RhMg8 [#139] by r²SCAN => lightness in the CIE L*a*b* color space 90, CIELAB red-green coordinate a* -1, color parameter b* 0.00, C*ab 1
B2 PtHf by r²SCAN => lightness in the CIE L*a*b* color space 84, CIELAB red-green coordinate a* -10, color parameter b* 32, C*ab 33
Au5Ba [#191] by r²SCAN => lightness in the CIE L*a*b* color space 79, CIELAB red-green coordinate a* 7, color parameter b* 12, C*ab 14
SnY6Se3S2 [#12] by r²SCAN => lightness in the CIE L*a*b* color space 63, CIELAB red-green coordinate a* 3, color parameter b* 7, C*ab 8